rev-vdW-DF2 run on otherwise pristine 2×1-reconstructed silicon (001) surface, band of the Si-Si stretch of Si bonded to two Si (mixed with the motion of the slab's own bonds; one mode per cell) at the reacting site after the step SiH2* → Si* + H2(g) (bridging the two atoms of one dimer (Si and Si)), cell area 2.4 nm² (remark: not checked against measurements; the product may have lower forms) finished: IR band intensity per simulation cell (electric field along the surface normal) = 0.4 km/mol
r²SCAN+rVV10 run on Al substituting for S in free-standing monolayer 1T-SnS2 (remark: the same atoms are lower as another defect; such values missed their lab check) finished: acceptor level (-/0) above Ev = 1.93 eV, acceptor level (-/0) below Ec = 0.03 eV, ε(0/-1) vs. vacuum = -5.19 eV, double acceptor level (2-/-) above Ev = 2.59 eV, double acceptor level (2-/-) below Ec = -0.63 eV, ε(-1/-2) vs. vacuum = -4.53 eV
HSE06 on r²SCAN geometries run on amorphous InGaZnO4 cooled from the melt at 3 K/ps, O atom (bonded to 1 In, 1 Ga and 2 Zn; 2.82 Å from the defect) at interstitial H (charge +1; as a hydroxyl; nearest metals Ga at 2.3 Å, Zn at 2.4 Å, Zn at 2.5 Å, Ga at 2.6 Å and Zn at 3.2 Å) (remark: such values missed their lab check; a learned potential made the glass) finished: ¹⁷O quadrupolar coupling constant C_Q = 2.54 MHz
r²SCAN+rVV10 run on bare α-quartz SiO2(0001), closed by siloxane bridges, band of the scissor of CH2 bonded to C and N (mixed with the antisymmetric deformation of CH3 bonded to C; the higher in wavenumber of 2 such; one mode per cell) at the reacting site after the step Hf(NEtMe)4 → Hf(NEtMe)3* + NEtMe*, cell area 1.4 nm² (remark: not checked against measurements; the product may have lower forms) finished: IR band intensity per simulation cell (electric field along the surface normal) = 0.6 km/mol
ωB97X-D3(BJ) run on the gas-phase ligand exchange NbF5 + AlH3 → NbHF4 + AlH2F finished: reaction entropy ΔSr (298 K, 1 bar) = 23.3 J/(mol K), ΔZPE_rxn = 5.6 kJ/mol
detailed balance with unit sticking on rev-vdW-DF2 run on AlClF2 adsorbed on the (110) facet of Al3Ti with Al as the terminating layer (remark: this method missed its lab check on binding energies) finished: log10 k_des (s⁻¹) at 200 °C = -5.5, log10 k_des (s⁻¹) at 300 °C = -1.6, log10 k_des (s⁻¹) at 400 °C = 1.1
PBE0-D3(BJ)//ωB97X-D3(BJ) run on gas-phase reaction e + Ru(PF3)3 → PF3⁺ + Ru(PF3)2 + 2e (remark: not checked against measurements; a ground state's spin is unsure) finished: thermodynamic threshold energy at 0 K = 12.88 eV
DFT (PBEsol) run on wurtzite AlN with 16.7% Ca and 16.7% Hf on the cation sublattice, (0001) film, equibiaxial strain -1%, one SQS realization (Al32Ca8Hf8N48), single polarization domain (remark: the same calculation in r2SCAN+rVV10 missed its lab check) finished: effective thin-film piezoelectric coefficient d33,f (substrate-clamped, along the surface normal) = 7.15 pm/V
RPBE on rescaled r²SCAN geometries run on one chlorine atom introduced into the amorphous TaN structure, in one cell, at the highest saddle of the easiest endless path, with nearby atoms Ta 2.36, Ta 2.38, N 2.44, Ta 2.44, N 2.50, N 2.57, N 2.64, N 2.68, Ta 2.69 Å away, without zero-point energy (remark: not checked against measurements; the glass itself settled at a saddle, which makes this unsure; for H in metallic glasses such barriers are mostly above the measured ones; a learned potential made the glass) finished: activation energy for permeation per atom relative to Cl2 gas = 3.99 eV
rev-vdW-DF2 run on CH2CH2CH2CHCH ring adsorbed on Mo(321) finished: minimum adsorbate–surface C–Mo distance = 2.18 angstrom, length of the longest C-C bond within the adsorbed species = 1.54 angstrom
transition-state theory on HSE06-D3(BJ)//r²SCAN+rVV10 run on amorphous HfO2 surface bearing 6.7 OH groups per nm², reaction O-[C3H7Cl2Si]* + HfCp(NMe2)3 → O-Hf(C5H5)(NMe2)2* + [C3H7Cl2Si]NMe2 (HfCp(NMe2)3 = (cyclopentadienyl)tris(dimethylamido)hafnium) at a full inhibitor layer of trichloro(propyl)silane (bound by Si(nPr)Cl3 + H* → SiC3H7Cl2* + HCl; 2.5 per nm²), supercell area 1.19 nm², p_gas = 10 Pa (remark: not checked against measurements; from a constrained structure, not a true saddle; one patch of a glass that a learned potential made; with estimated vibrations) finished: log10 of the surface reaction rate constant relative to the adsorbed state, k in s⁻¹, T = 250 °C = -28.6
DFT (r2SCAN) run on ZrCo2Si2 [I4/mmm] (remark: not checked against measurements) finished: EPC constant λ = 0.213, λtr along the a axis = 0.239, c-axis transport electron–phonon coupling constant = 0.222, logarithmic mean phonon energy, ω_log = 25.1 meV